Computed values

At the r2SCAN level, an ordered alloy formed by replacing 1 out of every 16 Ge atoms with Be in Ge [Fd$\bar{3}$m] (cell formula Ge$_{15}$Be, SG R3m, charge 0, tensile axis [111], other σ$_{ij}$ = 0) shows a length of the most stretched Ge–Be bond at 25% tensile strain of 4.891 Å.